GW (G0W0@PBE) predicts that Al1 O4 Ta1 (space group P2/c, no. 13) has a theoretical direct band gap of 5.703 eV.

PBEsol predicts that LiH (space group Fm-3m) (-1.6% uniaxial strain along [111]) has a theoretical direct band gap of 2.710 eV.

HSEsol gives KBiZr2O6 (space group I-42m) a theoretical direct band gap of 3.496 eV.

mBJ predicts that Au1 Cs1 F2 (space group R-3m, no. 166) has a theoretical direct band gap of 1.778 eV.